Relaxed structures from a DFT study of the reaction SiH2I2* → SiH2I* + I* on Ni-terminated δ-Ni2Si(100) (axes b < a < c) precovered with 2.9 CH2CHCH2 per nm²

They can include metastable forms and reference structures, such as a clean host or a free molecule. Learned potentials proposed many of the starting structures, and made any amorphous part.

A slab (C9H15Ni48Si24), relaxed in rev-vdW-DF2 with the first 32 atoms held:
96
Lattice="10.2355 0 0 -0.551 10.2207 0 0 0 25" pbc="T T F"
Ni 0.311 1.679 6
Ni 7.85 4.234 6
Ni 5.154 6.789 6
Ni 2.457 9.344 6
Ni 4.737 0.949 6.646
Ni 2.041 3.504 6.646
Ni 9.58 6.059 6.646
Ni 6.883 8.614 6.646
Si 9.008 0.055 6.872
Si 6.311 2.61 6.872
Si 3.615 5.165 6.872
Si 0.918 7.72 6.872
Si 2.542 1.332 7.232
Si -0.155 3.887 7.232
Si 7.384 6.443 7.232
Si 4.687 8.998 7.232
Ni 8.507 2.226 7.459
Ni 5.81 4.782 7.459
Ni 3.114 7.337 7.459
Ni 0.417 9.892 7.459
Ni 6.777 0.401 8.104
Ni 4.081 2.956 8.104
Ni 1.384 5.511 8.104
Ni 8.923 8.067 8.104
Ni 0.762 2.154 8.508
Ni 8.3 4.709 8.508
Ni 5.604 7.264 8.508
Ni 2.907 9.819 8.508
Ni 9.268 0.329 9.154
Ni 6.571 2.884 9.154
Ni 3.874 5.439 9.154
Ni 1.178 7.994 9.154
Si 2.303 3.779 9.242
Si 5 1.23 9.315
Si 9.847 6.342 9.322
Si 7.144 8.887 9.307
Si 6.035 5.048 9.729
Si 3.362 7.576 9.718
Si 8.728 2.472 9.803
Si 0.65 10.117 9.807
Ni 2.783 1.593 9.867
Ni 0.095 4.151 9.866
Ni 7.623 6.685 9.892
Ni 4.915 9.247 9.889
Ni 7.183 0.805 10.543
Ni 9.305 8.487 10.553
Ni 4.582 3.449 10.654
Ni 1.851 6.06 10.71
Ni 0.319 1.673 11.086
Ni 7.755 4.256 11.072
Ni 2.477 9.232 11.078
Ni 5.083 6.731 11.162
Ni 2.021 3.488 11.412
Ni 4.648 0.925 11.514
Ni 9.565 5.976 11.528
Ni 6.828 8.558 11.508
Si 2.453 1.248 12.146
Si 10.021 3.799 12.139
Si 3.555 5.126 12.148
Ni 8.415 2.146 12.227
Si 6.177 2.517 12.187
Si 7.311 6.381 12.171
Si 4.636 8.945 12.174
Ni 0.337 9.78 12.243
Si 0.838 7.567 12.274
Si 8.34 10.153 12.266
Ni 5.767 4.709 12.688
Ni 3.074 7.328 12.749
Ni 6.634 0.309 12.918
Ni 8.819 7.915 12.927
Ni 3.809 2.893 12.979
Ni 1.33 5.282 13.048
H 8.002 4.525 14.195
H 2.788 9.632 14.202
C 7.206 5.264 14.321
C 7.639 6.683 14.264
C 4.962 9.405 14.307
C 3.577 8.888 14.354
H 5.582 0.204 14.745
C 2.727 3.019 14.676
C 5.945 4.793 14.73
H 8.636 6.834 14.734
H 6.888 7.364 14.676
H 1.947 2.251 14.767
C 3.191 7.607 14.779
H 5.682 8.715 14.76
C 2.221 4.376 14.877
C 0.874 4.759 14.976
H 5.877 3.776 15.122
H 0.104 3.986 15.052
H 2.972 5.12 15.145
H 5.215 5.5 15.128
H 3.959 6.945 15.188
H 2.186 7.472 15.18
H 3.586 2.789 15.332
H 0.63 5.716 15.447
